Calculated properties

compound  symmetry  system  theory  remark  principal ²⁷Al hyperfine value (smallest in size) [MHz]  principal ²⁷Al hyperfine value (middle in size) [MHz]  principal ²⁷Al hyperfine value (largest in size) [MHz]
theta-aluminum oxide  #12  complex formed by an Al-site vacancy and H at an interstitial site, charge +1, spin 3/2, on the Al site with 4 O at a mean 1.77 Å, about Cs symmetry, nucleus: Al with 6 O at 1.84 to 1.96 Å, part of the defect, 3.49 Å from the atom with the most spin  HSE06  the isotropic part lacks core polarization  -19.4  -20.4  -20.9
aluminum nitride  -  complex formed by a Ga substitutional on Al and a Hf substitutional on Al, charge 0, spin 1/2, about C1 symmetry, nucleus: Al with 4 N at 1.90 to 1.92 Å, 2.98 Å from the atom with the most spin  HSE06  the isotropic part lacks core polarization  -0.28  -0.31  23.7